{"compound": "InAuAs2", "space_group": "C2/m", "system": "-0.8% equibiaxial strain in (001)", "method": "PBEsol", "volume [Å³/atom]": 21}